DFT results

Task: estimate the hybrid DFT (HSE06) result for In-site Rh in zinc-blende InSb (F-43m, no. 216).
Answer: r_min(Rh–Sb), charge state q = 0 2.54 angstrom and distance of the Rh atom from the lattice site, charge 0 0.19 angstrom